First-principles data

TiO2 (P4_2/mnm), cleavage along the (101) plane, rutile-type, interlayer spacing 0.97 Å at the cleavage plane, O as the top layer of each surface by r²SCAN → broken-bond density 15.9 per nm², constrained (uniaxial-strain) modulus M normal to the plane 458 GPa
TiSi2 (P6_222), cleavage along the (0001) plane, C40-type structure, split across a 2.19 Å interlayer gap, exposing titanium and silicon on each face by r²SCAN → broken-bond density 31.3 per nm², constrained (uniaxial-strain) modulus M normal to the plane 416 GPa
Al2Cu (I4/mcm), cleavage along the (001) plane, C16 structure, cut between atomic planes 1.20 Å apart, with Cu outermost on one side and Al on the other by r²SCAN → broken-bond density 61.4 per nm², constrained (uniaxial-strain) modulus M normal to the plane 204 GPa